First-principles data

crystal  symmetry  case  theory  remark  result  lab value
ZrV<sub>2</sub>B<sub>2</sub>  I4/mmm  vanadium-site Mo (Mo<sub>V</sub>), 1 out of 10  hybrid DFT (HSE06)  -  substitution energy 0.18 eV  -
GaSF  Pnnm  two-dimensional (2D) nanosheet, 4-layer  HISS  -  electron affinity 4.53 eV  -
Zr<sub>2</sub>NiAl<sub>8</sub>  P4/mmm  Ni-site Mn (Mn<sub>Ni</sub>), 1 out of 4  DFT (r2SCAN)  doubtful  substitution energy 1.15 eV  -
ordered AlP<sub>0.125</sub>As<sub>0.625</sub>Sb<sub>0.25</sub>  Cm  neutral Al vacancy defect (Vac<sub>Al</sub>) (site 1 of 8), supercell size: 32 atoms, reference: pure elements  SevenNet-0 (machine-learned potential)  -  formation energy 2.11 eV  -
Li2SrSnSe4  I-42m  Cd substituting for Li, 1 in 8  DFT (PBEsol)  -  calculated widest gap near the Fermi level 1.381 eV; calculated gap between filled and empty levels 0.000 eV  -
ThTlTe2Br  P21/m  -  DFT (r2SCAN)  -  lattice constant a 9.592 Å; lattice constant b 4.527 Å; lattice constant c 9.639 Å; density 6.344 g/cm³; mean distance to the nearest neighbour 3.059 Å; β of the conventional cell 105.2 °  -
stishovite (SiO2)  P42/mnm  (001) surface, 9.4 Å film  DFT (r2SCAN)  -  electron affinity 3.65 eV  SiO2 (amorphous): electron affinity 0.9 eV (298 K)
LiCu<sub>2</sub>TaSe<sub>4</sub>  P-42m  -  DFT (r2SCAN)  -  elastic constant C44 6.04 GPa; Poisson's ratio (Hill average) 0.256  -